{"compound": "SrS3", "space_group": "Aea2", "method": "PBEsol", "remark": "without LO-TO splitting", "highest optical phonon frequency at Γ [cm⁻¹]": 470}
{"compound": "C1 Ge1 Sn6", "space_group": "P3m1", "method": "GFN1-xTB (tight binding)", "remark": "without LO-TO splitting", "highest optical phonon frequency at Γ [cm⁻¹]": 564}
{"compound": "thortveitite-type scandium pyrogermanate", "system": "(100) biaxial strain, ε = +0.75%", "method": "r2SCAN", "remark": "without LO-TO splitting", "highest optical phonon frequency at Γ [cm⁻¹]": 1028}
{"compound": "ordered Sc0.5In0.5N", "space_group": "C2/m", "method": "PET-OMat-S (machine-learned potential)", "remark": "without LO-TO splitting", "highest optical phonon frequency at Γ [cm⁻¹]": 564}
{"compound": "LuGaO3", "space_group": "R-3c", "method": "r2SCAN", "remark": "without LO-TO splitting", "highest optical phonon frequency at Γ [cm⁻¹]": 731}
{"compound": "Ba1 O4 Pb1 Sn1", "space_group": "Cmcm", "method": "PBEsol", "remark": "without LO-TO splitting", "highest optical phonon frequency at Γ [cm⁻¹]": 727}
{"compound": "AgCu5", "space_group": "P4/mmm", "system": "at 10 GPa", "method": "HSE06", "remark": "without LO-TO splitting", "highest optical phonon frequency at Γ [cm⁻¹]": 259}
{"compound": "Ca4 O1 S3", "space_group": "Pmn2_1", "system": "under +3.6% shear between [100] and [010]", "method": "PET-MAD-S 1.6 (machine-learned potential)", "remark": "without LO-TO splitting", "highest optical phonon frequency at Γ [cm⁻¹]": 375}
{"compound": "Ag3 K3 P2", "space_group": "R-3m", "method": "LDA", "remark": "without LO-TO splitting", "highest optical phonon frequency at Γ [cm⁻¹]": 343}
{"compound": "Cu2MnGeSe3Te", "space_group": "Cm", "method": "PET-OMat-S (machine-learned potential)", "remark": "without LO-TO splitting", "highest optical phonon frequency at Γ [cm⁻¹]": 230}
{"compound": "Nb2FePtSn2", "space_group": "I-42d", "system": "-1.5% biaxial strain in the (100) plane", "method": "HSE06", "remark": "without LO-TO splitting", "highest optical phonon frequency at Γ [cm⁻¹]": 287}
{"compound": "Ba1 Ca1 Zn1", "space_group": "P4/nmm", "method": "HSE06", "remark": "without LO-TO splitting", "highest optical phonon frequency at Γ [cm⁻¹]": 160}
{"compound": "Sn2Si2Ge", "space_group": "R3m", "system": "-1.6% uniaxial strain along [0001]", "method": "PBEsol", "remark": "without LO-TO splitting", "highest optical phonon frequency at Γ [cm⁻¹]": 398}
{"compound": "LiSO3F", "space_group": "C2/m", "method": "rVV10", "remark": "without LO-TO splitting", "highest optical phonon frequency at Γ [cm⁻¹]": 1263}
{"compound": "Al1 Pt5", "space_group": "P4/mmm", "method": "PBEsol", "remark": "without LO-TO splitting", "highest optical phonon frequency at Γ [cm⁻¹]": 350}
{"compound": "Al1 Fe1 La2 O6", "space_group": "I4/m", "method": "HISS", "remark": "not the ground state; without LO-TO splitting", "highest optical phonon frequency at Γ [cm⁻¹]": 780}